DFT results

According to PBEsol+D3(BJ), CH4N2Se (P4/nmm) (at 2 GPa) has a hole mass (harmonic mean over directions) of 1.536 m_e.
At the r²SCAN level, layered lithium niobite (-1.2% strain applied along the [11-20] axis) shows a hole mass (harmonic mean over directions) of 0.675 m_e, an energy relative to the unstrained cell of 1.933 meV/atom and a uniaxial stress, positive in tension of -5.167 GPa.
At the r²SCAN+D3(BJ) level, Al2Ba3O6 (I4/mmm) shows a hole mass (harmonic mean over directions) of 1.151 m_e.
At the r²SCAN level, Mg7Se5Te2 (R3m) (+2% strain applied along the [11-20] axis) shows a hole mass (harmonic mean over directions) of 0.555 m_e, an energy relative to the unstrained cell of 1.568 meV/atom and a uniaxial stress, positive in tension of 0.891 GPa.
At the GGA-PBEsol level, AgAlSe2 (P3m1) shows a hole mass (harmonic mean over directions) of 0.499 m_e.
At the r²SCAN level, BaGe7P10 (P1) (fixed BaSi7P10 cell) shows a hole mass (harmonic mean over directions) of 0.601 m_e.
According to GGA-PBEsol, Li2CuSbS4 (Pc) has a hole mass (harmonic mean over directions) of 0.805 m_e.
At the LDA level, C3H7NO2 (P-1) (remark: doubtful) shows a hole mass (harmonic mean over directions) of 4.449 m_e.
At the TM level, Ta2LiNaS4 (P-3m1) shows a hole mass (harmonic mean over directions) of 0.611 m_e.
Measurements on unstrained SiC (6H, P63mc) find a hole mass of 1 m_e (single overall value). According to r²SCAN, 15R-silicon carbide (R3m) (-0.8% strain applied along the [1-100] axis) has a hole mass (harmonic mean over directions) of 0.705 m_e, an energy relative to the unstrained cell of 1.062 meV/atom and a uniaxial stress, positive in tension of -4.046 GPa.
According to PBEsol+D3(BJ), SrBa2S3 (P-3m1) has a hole mass (harmonic mean over directions) of 0.505 m_e, a shear modulus (Hill average) of 31.03 GPa, a Young's modulus (Hill average) of 78.39 GPa, an elastic constant C11 of 93.27 GPa and an elastic constant C12 of 29.07 GPa.
At the LDA level, C7H8N4Te (P21) (remark: doubtful) shows a hole mass (harmonic mean over directions) of 5.296 m_e.